a V_N–F pair near the Si₃N₄/Al₀.₂₅Ga₀.₇₅N heterointerface on the polar faces (1.2 Å into the amorphous Si3N4 from interface 1, the metal face, (0001), of Al0.25Ga0.75N against Si3N4) was studied in r2SCAN meta-GGA (remark: one site in one model; shallow levels aren't counted), where its stable charge state at the VBM of Al₀.₂₅Ga₀.₇₅N equals 2 e and its lowest-energy charge state with the Fermi level at the Al₀.₂₅Ga₀.₇₅N CBM equals 0.00 e. Within HISS, N replacing O near the interface of SiO₂ on the polar Al₀.₂₅Ga₀.₇₅N surfaces (5.6 Å into the amorphous SiO2 from interface 1, the metal face, (0001), of Al0.25Ga0.75N against SiO2, at a site bonded to 2 Si) (remark: one site in one model; shallow levels aren't counted) is found to have a stable charge state at the VBM of Al₀.₂₅Ga₀.₇₅N of 1 e and a lowest-energy charge state with the Fermi level at the Al₀.₂₅Ga₀.₇₅N CBM of -1 e.